HfZrTaS6 [P312, No. 149], freestanding sheet, 2-layer stack by rVV10 => workfunction 5.4 eV
Mo2Re2S7Se [Pm, No. 6], V_S× center (site 1 of 7), 24 atoms/cell by rVV10 => mean density of states in a window of roughly ±0.4 eV centred on EF 0.404 states/eV per atom
ZrPd6Au2 [C2/m], (100) surface, 4.2 Å film by HISS => workfunction 5.2 eV
Hf2Zr2VN5(1 1 0) surface [C2/m, No. 12], 11.9 Å slab by GGA-PBEsol => mean density of states in a window of roughly ±0.2 eV centred on EF 0.415 states/eV per atom, spin polarisation in the vicinity of the Fermi level -0.56 %, maximum atom-resolved spin moment 0.411 Bohr magnetons
IrPt [I41/amd, No. 141] by GGA-PBEsol => calculated bandgap 0.0 eV
Sc8Hf2Zr [P-1], Ta substituting for Sc (next to 2 Hf, 9 Sc and 1 Zr), 1 in 24 by GGA-PBEsol => substitutional energy 0.5 eV
pyrochlore Y2V2O7 by MS0 => spin polarisation in the vicinity of the Fermi level 100 %, maximum atom-resolved spin moment 1.008 Bohr magnetons
HfGeTe(1 0 0) surface [P4/nmm, No. 129], 3.8 Å slab by HSE06 hybrid DFT => mean density of states in a window of roughly ±0.2 eV centred on EF 0.431 states/eV per atom
Y2Cu3AlGa [Cm] by r2SCAN+SOC => formation energy -0.4 eV/atom
SnGe [P63mc], (10-10) surface, 15.0 Å film, hydrogen-capped by r2SCAN meta-GGA => ionization potential 4.5 eV
YCo2Zn(11-20) surface [R3m, No. 160], 4.0 Å slab by PBEsol+SOC => magnetization M 0.4 μ_B/atom
YSc2ZrSb2 [I4mm], neutral Zr vacancy, 30-atom cell, from the pure elements by GGA-PBEsol => energy of formation 2.0 eV
TaNb2C3 [C2/m], neutral Nb vacancy (site 1 of 3), 36-atom cell by r2SCAN meta-GGA => mean radial shift ⟨Δr⟩ of the defect's first neighbours (negative if inward) 0.035 Å, maximum host-atom displacement Δr_max 0.119 Å
Th3Sb4 [I-43d, No. 220], V_Th× center, 28 atoms/cell by r2SCAN meta-GGA => calculated HOMO-LUMO energy gap ΔEHL 0.000 eV
Y4PtZn2Al [R-3m], (11-20) surface, 7.5 Å film by GGA-PBEsol => mean density of states in a window of roughly ±0.2 eV centred on EF 0.746 states/eV per atom
BaLaO2I [I4mm, No. 107] by MACE-MPA-0 (machine-learned potential) => bulk modulus B 36 GPa
LiAgHgSnS3Te [P1] by r2SCAN meta-GGA => formation energy -0.5 eV/atom
chalcopyrite CdSnAs2, Co_Sn center, substituted fraction x = 1/8 by r2SCAN meta-GGA => total magnetization of the cell 1 Bohr magnetons, maximum atom-resolved spin moment 1.555 Bohr magnetons
Ba2LaNbO6 [C2/m], Cd substituting for Nb, 1 in 4 by SG4 => substitutional energy 10.8 eV
UIr2 [Fd-3m], Zr substituting for U, 1 in 8 by HISS (remark: doubtful) => total magnetization of the cell 16.02 Bohr magnetons
La5Ru2Zn [Fmmm, No. 69], Hf_La center (3-fold site), substituted fraction x = 1/20 by optB86b-vdW => mean density of states in a window of roughly ±0.4 eV centred on EF 0.971 states/eV per atom
hexagonal GeSb4Te7 [P-3m1, No. 164], W_Sb center (site 2 of 2), substituted fraction x = 1/16 by r2SCAN+rVV10 => unit-cell edge length a 4.258 Å, unit-cell edge length c 24.04 Å, avg. dopant–NN distance (6 neighbors) 2.818 Å, atomic volume change ΔΩ/Ω0 -0.769 %
W2SnTe2S2Se2, freestanding sheet by GGA-PBEsol => workfunction 4.8 eV
Sn3Si5 [P-4m2], neutral Si vacancy (next to 4 Si), 32-atom cell, Sn-rich by MS0 (remark: doubtful: it includes the strain energy of another functional's geometry) => energy of formation 4.3 eV